MgNi3Al9 (C2/m)
functional: r2SCAN meta-GGA
3d-projected electron count per Ni site in the occupied bands: 8.9
centroid of the occupied Ni 3d PDOS (E_F = 0): -2.61 eV
3p-projected electron count per Al site in the occupied bands: 2.4
centroid of the occupied Al 3p PDOS (E_F = 0): -4.38 eV

Ba2BiI (R-3m)
functional: r2SCAN shifted to the HSE06 gap+SOC
RI (long-wavelength limit): 2.66
ε_inf: 7.06
real part of the complex refractive index at 589 nm: 2.76
birefringence Δn at long wavelengths: 0.034
birefringence at a wavelength of 589 nm: 0.251
direct absorption onset at α = 1 μm⁻¹: 1.14 eV

CrMn2B4 (Immm)
functional: r2SCAN meta-GGA
real part of the dielectric function at 633 nm: 3.9
imaginary part of the dielectric function at 633 nm: 23

Ca2Zn3Ga4Sn (P-4m2)
functional: r2SCAN meta-GGA
⟨q_Bader⟩(Ca): 1.40 e
⟨q_Bader⟩(Zn): -0.29 e
⟨q_Bader⟩(Ga): -0.42 e
⟨q_Bader⟩(Sn): -0.24 e

KAgAl2Br8 (P-3)
functional: r2SCAN+rVV10
Al–Br nearest-neighbor distance: 2.30 Å
Ag–Br nearest-neighbor distance: 2.84 Å
K–Br nearest-neighbor distance: 3.81 Å

RaGdSi4N7 (P6_3mc)
functional: r2SCAN meta-GGA
total magnetic moment per atom: 0.54 Bohr magnetons per atom

CaMg6MnO8 (P4/mmm)
functional: r2SCAN+U shifted to the HSE06 gap
direct absorption onset at α = 1 μm⁻¹: 4.61 eV
theoretical E_onset − E_g: 1.55 eV
direct absorption onset at α = 10 μm⁻¹: 6.11 eV
α at 589 nm (direct transitions only): 0.00 per μm
maximum theoretical PV efficiency for a 0.5-micrometer-thick absorber (direct absorption only): 0.1 %

NpBrCl2 (Cc)
functional: r2SCAN+U
spontaneous magnetization: 0.33 T

Nb2V5Mo5 (C2/m)
functional: r2SCAN meta-GGA
remark: metallic, and in good metals electrons carry most of the heat
B/G: 3.39
compressional wave velocity: 5.90 km/s
shear-wave speed c_s: 2.71 km/s
average sound velocity: 3.06 km/s
Debye temperature θ_D: 369 K
minimum lattice thermal conductivity κ_min: 1.0 W/m·K

Ca2MnGeO6 (P2_1/c)
functional: r2SCAN+U
volume per atom: 10.4 Å^3/atom

Y2RuIn8 (P4/mmm)
functional: r2SCAN meta-GGA
L* value: 84
redness (a*): 0.00
CIELAB b* (+ yellow, − blue): 1
chroma (C*_ab): 1

Gd4Se3S4 (C2/m)
functional: r2SCAN+rVV10
energy offset ΔE to the next same-spin valence band: 0.05 eV

Cs2CaYbP2 (P-4m2)
functional: r2SCAN+rVV10
Drude plasma energy ħΩ_p: 0.61 eV
RMS Fermi velocity: 1.41 ×10⁵ m/s
bulk resistivity × electron mean free path: 398 ×10⁻¹⁶ Ω m²
smallest intraband plasma frequency: 0.44 eV
maximum plasma energy ħω_p: 0.68 eV
ρ_0λ along the best axis: 331 ×10⁻¹⁶ Ω m²

HfNbP (Pnma)
functional: r2SCAN meta-GGA
unscreened Drude plasma energy: 3.44 eV
smallest principal Drude plasma energy ħω_p: 3.03 eV
energy of the lowest plasmon mode: 20.94 eV
solar absorptance α_s (opaque): 44 %
VLT (10 nm film): 19 %
width of the energy range where the principal components of Re ε differ in sign: 0.00 eV

Li2BaCl4 (I-42d)
functional: HSE06 hybrid DFT
theoretical smallest direct band-gap energy E_g,dir: 6.93 eV
theoretical band gap in the presence of spin-orbit coupling: 6.91 eV

Ti5MoRh4 (P4/mmm)
functional: r2SCAN meta-GGA
electronic density of states at the Fermi level N(E_F): 0.83 per eV per atom

Ba5Ge2Si (I4/mcm)
functional: r2SCAN meta-GGA
electronic density of states at the Fermi level N(E_F): 0.35 per eV per atom

C19H13Cl2NO2S (P-1)
functional: r2SCAN+rVV10
⟨q_Bader⟩(C): 0.16 e
⟨q_Bader⟩(H): 0.07 e
⟨q_Bader⟩(O): -1.20 e
⟨q_Bader⟩(N): -1.30 e
⟨q_Bader⟩(S): 0.12 e
⟨q_Bader⟩(Cl): -0.21 e

RuRh (P-6m2)
functional: r2SCAN meta-GGA
imaginary part of the interband dielectric function at 0.5 eV: 120
imaginary part of the interband dielectric function at 0.75 eV: 131
imaginary part of the interband dielectric function at 1 eV: 72
imaginary part of the interband dielectric function at 1.25 eV: 58
imaginary part of the interband dielectric function at 1.5 eV: 55
imaginary part of the interband dielectric function at 2 eV: 48

Ag2Au7 (P-31m)
functional: r2SCAN meta-GGA
formation enthalpy: -0.04 eV atom⁻¹

CaCo2N2 (I4/mcm)
functional: r2SCAN meta-GGA
wavelength of the dip in reflectivity: 650 nm
reflectance at the dip: 42 %

ZrPtAl5 (P4/mmm)
functional: r2SCAN meta-GGA
wavelength of the dip in reflectivity: 460 nm
reflectance at the dip: 46 %

Ca4CoO6 (R-3c)
functional: r2SCAN+U
valence-band hole effective mass within the ab plane: 7.0 mₑ
m_h* (∥ c): 6.0 mₑ

KCe2Cl6 (C2/c)
functional: r2SCAN+U
energy above the convex hull: 0.0 meV/atom
density: 2.95 g/cm³